First-principles data

r²SCAN+U gives SrAg$_{2}$NiF$_{6}$ in No. 14 an effective mass of holes in the b direction of 7.5 m_e and a m$_{h}$* (9° from a) of 12 m_e.

r²SCAN predicts that Na$_{2}$CdSiO$_{4}$ in No. 82 has a valence-band hole effective mass within the ab plane of 4.3 m_e and a hole effective mass along the c axis of 5.3 m_e.

r²SCAN+U gives RbCrMo$_{2}$O$_{8}$ in No. 147 a valence-band hole effective mass within the ab plane of 3.2 m_e.

r²SCAN gives Na$_{2}$LiAgCl$_{4}$ in No. 74 an a-axis hole mass m$_{h}$,a of 2.3 m_e, an effective mass of holes in the b direction of 3.7 m_e and a hole effective mass along the c axis of 4.8 m_e.

r²SCAN+rVV10 predicts that FrAg3S2 in P-3m1 has a valence-band hole effective mass within the ab plane of 0.60 m_e and a hole effective mass along the c axis of 1.3 m_e.

r²SCAN predicts that AlTaO4 in I41md has a valence-band hole effective mass within the ab plane of 1.6 m_e and a hole effective mass along the c axis of 2.1 m_e.

r²SCAN gives TlBa$_{2}$InO$_{5}$ in No. 46 a hole effective mass along the c axis of 0.44 m_e and an effective mass of holes in the b direction of 0.54 m_e.

r²SCAN+U predicts that LaCrSeO6 in P-31c has a valence-band hole effective mass within the ab plane of 10 m_e and a hole effective mass along the c axis of 43 m_e.

r²SCAN+rVV10 predicts that Cs$_{2}$CeSc$_{2}$S$_{6}$ in No. 12 has an a-axis hole mass m$_{h}$,a of 0.81 m_e and an effective mass of holes in the b direction of 1.1 m_e.

r²SCAN predicts that LiAgPdF$_{6}$ in No. 163 has a valence-band hole effective mass within the ab plane of 4.6 m_e and a hole effective mass along the c axis of 2.2 m_e.

r²SCAN+rVV10 gives TlPuBr$_{4}$ in No. 12 an effective mass of holes in the b direction of 22 m_e.

r²SCAN+U predicts that LiMnAs$_{2}$O$_{7}$ in No. 1 has a hole eff. mass (13° from [110]) of 5.0 m_e and a hole eff. mass (15° from [1−11]) of 8.8 m_e.

r²SCAN predicts that BaZnOSe in No. 186 has a valence-band hole effective mass within the ab plane of 0.89 m_e and a hole effective mass along the c axis of 2.7 m_e.

r²SCAN predicts that RbCuRuF6 in C2/c has a hole effective mass m$_{h}$* at 4° from the (100) normal of 3.0 m_e, an effective mass of holes in the b direction of 8.9 m_e and a hole band mass in a direction inclined at 4° to [001] of 21 m_e.

r²SCAN+rVV10 predicts that Sr2CaSnTe4 in P2/m has a hole effective mass at 15 degrees from the direction perpendicular to the ab plane of 0.63 m_e, an effective mass of holes in the b direction of 1.6 m_e and a m$_{h}$* (15° from a) of 3.2 m_e.

r²SCAN+U predicts that Li$_{2}$NiP$_{2}$O$_{7}$ in No. 4 has a m$_{h}$* (16° from a) of 2.8 m_e, an effective mass of holes in the b direction of 8.2 m_e and a hole effective mass at 16 degrees from the direction perpendicular to the ab plane of 19 m_e.

r²SCAN+rVV10 gives CrSI in Pmmn an effective mass of holes in the b direction of 0.75 m_e, a hole effective mass along the c axis of 2.8 m_e and an a-axis hole mass m$_{h}$,a of 3.5 m_e.

r²SCAN+rVV10 predicts that Rb2Au2P2S6 in C2/m has an effective mass of holes in the b direction of 0.64 m_e, a hole effective mass at 4 degrees from the direction perpendicular to the ab plane of 1.9 m_e and a m$_{h}$* (4° from a) of 3.4 m_e.

r²SCAN+rVV10 predicts that CsRbLi4As2 in Pmm2 has an a-axis hole mass m$_{h}$,a of 0.26 m_e, an effective mass of holes in the b direction of 0.86 m_e and a hole effective mass along the c axis of 42 m_e.

r²SCAN predicts that CeMg$_{2}$TiN$_{4}$ in No. 31 has a hole effective mass along the c axis of 0.44 m_e, an a-axis hole mass m$_{h}$,a of 5.2 m_e and an effective mass of holes in the b direction of 7.3 m_e.

r²SCAN predicts that sodium octafluorotantalate (Na$_{3}$TaF$_{8}$) in No. 15 has a hole effective mass at 3 degrees from the direction perpendicular to the ab plane of 12 m_e and a m$_{h}$* (3° from a) of 35 m_e.

r²SCAN gives Fr$_{3}$OsH$_{7}$ in No. 42 an effective mass of holes in the b direction of 7.6 m_e, an a-axis hole mass m$_{h}$,a of 11 m_e and a hole effective mass along the c axis of 12 m_e.

r²SCAN predicts that Al$_{2}$SiO$_{5}$ in No. 6 has an effective mass of holes in the b direction of 4.5 m_e.

r²SCAN predicts that Cd$_{2}$GeAs$_{4}$ in No. 62 has a hole effective mass along the c axis of 0.34 m_e, an effective mass of holes in the b direction of 0.46 m_e and an a-axis hole mass m$_{h}$,a of 1.1 m_e.